{"compound": "BaSm2O3", "space_group": "P-3m1", "method": "r2SCAN-L", "magnetic moment [μB per atom]": 1.92}
{"compound": "rhombohedral As₂GaIn₄P₃", "space_group": "No. 160", "method": "DFT (PBEsol)", "volume [Å³ per atom]": 25.4}
{"compound": "TiCu3", "space_group": "Pmmn", "method": "DFT-LDA", "density of states within about 0.2 eV of the Fermi level [states/eV per atom]": 0.656}
{"compound": "tetragonal CuHfZr", "space_group": "No. 123", "method": "PET-OMat-S (machine-learned potential)", "remark": "without LO-TO splitting", "highest zone-center phonon [cm⁻¹]": 194}
{"compound": "orthorhombic O₄RuTa", "space_group": "No. 65", "method": "DFT (r2SCAN)", "lattice constant a [Å]": 6.632, "lattice constant b [Å]": 6.683, "lattice constant c [Å]": 3.059, "density [g/cm³]": 8.475, "mean distance to the nearest neighbour [Å]": 1.991}
{"compound": "rhombohedral I₄MgV", "space_group": "No. 166", "system": "uniaxial strain ∥ [112̄0]: +3.6%, transverse dimensions constant", "method": "optB88-vdW+U", "largest spin moment on one atom [μB]": 2.739}
{"compound": "Cu4Al", "space_group": "C2/m", "method": "MS2", "density of states within about 0.2 eV of the Fermi level [states/eV per atom]": 0.292}
{"compound": "trigonal GaGeP", "space_group": "No. 156", "method": "PET-MAD-S 1.6 (machine-learned potential)", "lowest optical phonon at the zone centre (negative if imaginary) [cm⁻¹]": 62.33}
{"compound": "cubic LiPbPdY", "space_group": "No. 216", "method": "DFT (r2SCAN)", "remark": "doubtful", "electron effective mass [electron masses]": 0.48}
{"compound": "monoclinic Co₃Cs₂KSe₆", "space_group": "No. 12", "system": "-1.2% (100) biaxial strain", "method": "DFT (PBEsol)", "lowest optical phonon at the zone centre (negative if imaginary) [cm⁻¹]": 52.28}
{"compound": "Hf3PtS3Se5", "space_group": "P3m1", "system": "+2% biaxial strain in the (0001) plane", "method": "rev-vdW-DF2", "computed band gap [eV]": 0.31}
{"compound": "tetragonal AlAsB₂P₂", "space_group": "No. 119", "system": "+2% (001) biaxial strain", "method": "DFT (r2SCAN)", "energy relative to the unstrained cell [meV/atom]": 9.011, "mean in-plane stress, positive in tension [GPa]": 4.693}